monoclinic AgZnInSe<sub>3</sub> (space group #8) was studied in r2SCAN+rVV10 and r2SCAN (remark: signs depend on the cell's orientation), where its piezoelectric strain coefficient (d11) equals 4.1 pC/N, its piezoelectric strain coefficient (d12) equals -0.6 pC/N, its piezoelectric strain coefficient (d13) equals -3.3 pC/N, its piezoelectric strain coefficient (d15) equals -3.5 pC/N, its piezoelectric strain coefficient (d24) equals 4.5 pC/N and its piezoelectric strain coefficient (d26) equals -0.1 pC/N.

Within HSE06+SOC, In3AsSe3 (space group Cm) is found to have a undoped conductivity over relaxation time (best conducting, 600 K) of 0.0013 ×10¹⁸ per Ω m s, a undoped conductivity over relaxation time (best conducting, 900 K) of 0.042 ×10¹⁸ per Ω m s, a undoped conductivity over relaxation time (second, 600 K) of 0.00091 ×10¹⁸ per Ω m s, a undoped conductivity over relaxation time (second, 900 K) of 0.029 ×10¹⁸ per Ω m s, a undoped conductivity over relaxation time (third, 600 K) of 0.00067 ×10¹⁸ per Ω m s and a undoped conductivity over relaxation time (third, 900 K) of 0.021 ×10¹⁸ per Ω m s.